DFT results

With PBEsol, we obtain for AgCuCl2 (11-20) (space group No. 156) (7.9 Å slab) a calculated VBM–CBM gap of 1.30 eV.